1. IrH(PF3)4(g) + 1/2 HCOOH(g) → Ir(s) + 4 PF3(g) + 1/2 HCHO(g) + 1/2 H2O(g): ωB97M-V with measured sublimation enthalpies (remark: this method missed its lab check) reaction enthalpy at 298 K 2.52 eV